At the r²SCAN level, V3S5 (space group P1) shows a B/G of 1.19, a longitudinal elastic wave velocity (vl) of 5.73 km/s, a transverse sound velocity of 3.61 km/s, a mean sound velocity vm of 3.97 km/s, a Debye temperature TD of 460 K and a minimum lattice thermal conductivity κ_min of 1.1 W m⁻¹ K⁻¹.